First-principles data

Cu_6/β-Si₃N₄(101̄0) with surface NH₂ and NH densities of 4.5 and 4.5 nm⁻², respectively, unreacted with the surface by DFT (PBEsol) (remark: the same calculation in r2SCAN+rVV10 missed its lab check; may include a change of the surface itself) => energy of the heaped or upright form less the flat-lying form -0.43 eV
Ir_3 cluster on the clean TiC(100) surface, unreacted with the surface by DFT (PBEsol) (remark: the same calculation in r2SCAN+rVV10 missed its lab check) => energy of the heaped or upright form less the flat-lying form 1.91 eV